reaction Mo(N(CH3)2)* + H* → Mo* + HN(CH3)2* on Mo/Si-terminated tetragonal MoSi2(110) by rev-vdW-DF2 (remark: the saddle is only one stage's, and another may be higher; DFT didn't follow the whole path) → transition-state Mo–N bond length for the bond being broken 2.65 Å, N···H distance in the TS geometry (bond making) 1.03 Å, abs(ν_imag) at the TS, rigid slab 121 cm-1, q_ads(TS), net Bader charge -0.01 e, zero-point vibrational energy correction to the forward reaction barrier 0.17 eV
adsorbate-free monoclinic HfO₂(001) surface after reconstruction, recoil ejection of O from the surface, kick along the outward normal to the O atom, which has 4 O-Hf bonds to the surface and lies 2.13 Å below the highest atom, 1.06 nm² cell at 0 K by r2SCAN molecular dynamics (remark: not checked against measurements; it probably has to squeeze past another atom) → minimum recoil energy for ejection 13.5 eV, threshold recoil energy normalized to the frozen-atom removal energy 1.39